Calculated properties

Compound, Space group, Case, Theory, Remark, Result
PdNi3, Cmmm, +0.5% uniaxial strain along [001], GGA-PBE, -, distance from nickel to the furthest atom in its first coordination sphere 2.633 Å; average lateral strain -0.161 %
NiPt3GeSi3, Pm, under 7.5 GPa pressure, GGA-PBEsol, -, distance from nickel to the furthest atom in its first coordination sphere 2.869 Å; volume change -3.614 %
Mn-Fe-Ni compound MnFe2Ni9, Cmmm, -0.5% biaxial strain parallel to (001), GGA-PBEsol, -, distance from nickel to the furthest atom in its first coordination sphere 2.491 Å; out-of-plane strain normal to (001) 0.579 %
nickel zinc germanide (Ni3Zn3Ge2), Pm, +1% biaxial strain parallel to (001), GGA-PBEsol, -, distance from nickel to the furthest atom in its first coordination sphere 2.745 Å; out-of-plane strain normal to (001) -1.198 %
MoPt2-type Ni2V, -, uniaxially strained by +2% along [100], r²SCAN, -, distance from nickel to the furthest atom in its first coordination sphere 2.553 Å; average lateral strain -0.692 %
NiPtGeSi, Pm, +2% biaxial strain parallel to (010), GGA-PBE, -, distance from nickel to the furthest atom in its first coordination sphere 2.923 Å; out-of-plane strain normal to (010) -2.349 %
nickel zinc silicide (Ni10Zn3Si3), Amm2, +0.75% biaxial strain parallel to (010), GGA-PBEsol, -, distance from nickel to the furthest atom in its first coordination sphere 2.723 Å; out-of-plane strain normal to (010) -1.117 %
Cr-Fe-Ni compound CrFeNi2, Pmmm, +0.8% biaxial strain parallel to (001), GGA-PBE, -, distance from nickel to the furthest atom in its first coordination sphere 2.550 Å; out-of-plane strain normal to (001) -0.389 %
Fe4PtNi5, P2/m, -4.5% biaxial strain in the (100) plane, GGA-PBEsol, -, distance from nickel to the furthest atom in its first coordination sphere 2.718 Å; out-of-plane strain normal to (100) 3.855 %
lead nickel oxide (PbNi2O3), Cmmm, -, r²SCAN, -, distance from nickel to the furthest atom in its first coordination sphere 1.892 Å
Fe-Co-Ni-Au compound FeCo2Ni4Au, Pmm2, -1% biaxial strain parallel to (100), GGA-PBEsol, -, distance from nickel to the furthest atom in its first coordination sphere 2.616 Å; out-of-plane strain normal to (100) 1.177 %
cobalt nickel silicide (Co2NiSi6), Immm, uniaxially strained by +1.5% along [001], GGA-PBEsol, -, distance from nickel to the furthest atom in its first coordination sphere 2.342 Å; average lateral strain -0.429 %
zirconium titanium nickel silicide (ZrTiNi2Si4), Pm, +3% biaxial strain parallel to (010), LDA, -, distance from nickel to the furthest atom in its first coordination sphere 2.652 Å; out-of-plane strain normal to (010) -2.314 %
Fe-Co-Ni compound Fe4Co3Ni, Pmm2, -, GGA-PBEsol, -, distance from nickel to the furthest atom in its first coordination sphere 2.548 Å
cobalt nickel silicide (CoNi3Si8), C2/m, -1% biaxial strain parallel to (100), GGA-PBEsol, -, distance from nickel to the furthest atom in its first coordination sphere 2.347 Å; out-of-plane strain normal to (100) 0.629 %
Ni3Sb2PCl, C2, -1% uniaxial strain along [001], GGA-PBEsol, -, distance from nickel to the furthest atom in its first coordination sphere 2.298 Å; average lateral strain 0.356 %
hafnium nickel silicide (Hf3Ni2Si3), Cmcm, -, GGA-PBEsol, -, distance from nickel to the furthest atom in its first coordination sphere 2.372 Å
MnFePtNi9, Amm2, +1.5% uniaxial strain along [100], GGA-PBEsol, -, distance from nickel to the furthest atom in its first coordination sphere 2.579 Å
iron nickel boride (FeNiB2), Amm2, -, GGA-PBEsol, -, distance from nickel to the furthest atom in its first coordination sphere 2.133 Å
Ag-Cu-Ni-Sn compound Ag2Cu3NiSn2, Pm, uniaxially strained by -3% along [010], GGA-PBE, -, distance from nickel to the furthest atom in its first coordination sphere 3.231 Å; average lateral strain 1.533 %
PdNiSi2, Pmn21, -3% biaxial strain in the (100) plane, GGA-PBE, -, distance from nickel to the furthest atom in its first coordination sphere 2.796 Å; out-of-plane strain normal to (100) 4.154 %
ruthenium palladium nickel silicide (Ru6PdNiSi4), Pm, -0.75% biaxial strain parallel to (001), GGA-PBE, -, distance from nickel to the furthest atom in its first coordination sphere 2.882 Å; out-of-plane strain normal to (001) 0.831 %
Co-Pt-Ni compound CoPt2Ni, Pmmm, -4.5% biaxial strain parallel to (001), GGA-PBEsol, -, distance from nickel to the furthest atom in its first coordination sphere 2.793 Å; out-of-plane strain normal to (001) 4.638 %
nickel chromium oxide (NiCrO4), Cmcm, +1.6% biaxial strain parallel to (001), LDA, -, distance from nickel to the furthest atom in its first coordination sphere 1.975 Å; out-of-plane strain normal to (001) -1.427 %
palladium nickel germanide (PdNi3Ge4), Pm, -0.8% biaxial strain parallel to (010), GGA-PBEsol, -, distance from nickel to the furthest atom in its first coordination sphere 2.837 Å; out-of-plane strain normal to (010) 1.140 %
Ni3Sn4, C2/m, -2% biaxial strain in the (100) plane, GGA-PBEsol, -, distance from nickel to the furthest atom in its first coordination sphere 2.778 Å; out-of-plane strain normal to (100) 2.124 %
Ni2Pt2GeSi3, Pm, +1.6% biaxial strain parallel to (100), GGA-PBE, -, distance from nickel to the furthest atom in its first coordination sphere 3.077 Å; out-of-plane strain normal to (100) -1.500 %
Mn-Fe-Ni compound Mn2FeNi, P2/m, -1.6% biaxial strain parallel to (001), GGA-PBE, doubtful, distance from nickel to the furthest atom in its first coordination sphere 2.521 Å; out-of-plane strain normal to (001) 0.455 %
Ni-Ag-Sn compound Ni3Ag3Sn2, Pm, uniaxially strained by +0.8% along [100], GGA-PBEsol, -, distance from nickel to the furthest atom in its first coordination sphere 3.013 Å; average lateral strain -0.259 %
Ni-Al compound Ni3Al4, C2/m, -1.2% biaxial strain parallel to (100), GGA-PBEsol, -, distance from nickel to the furthest atom in its first coordination sphere 2.490 Å; out-of-plane strain normal to (100) 1.693 %
cobalt nickel silicide (Co3NiSi8), Cmmm, under 15 GPa pressure, GGA-PBEsol, -, distance from nickel to the furthest atom in its first coordination sphere 2.277 Å; volume change -6.531 %
PtNiGe2, Pmc21, +2.4% biaxial strain in the (001) plane, GGA-PBE, -, distance from nickel to the furthest atom in its first coordination sphere 2.538 Å; out-of-plane strain normal to (001) -2.308 %